Simulation summary

Measurements on undoped La2Sn2O7 (pyrochlore, Fd-3m) find a band gap of 4.5 eV. Within HSE, Te substituting for Sn in La2Sn2O7 (Fd-3m) (1 in 8) is found to have a calculated widest band gap in the vicinity of the Fermi level of 2.740 eV and a calculated E_LUMO − E_HOMO of 2.740 eV.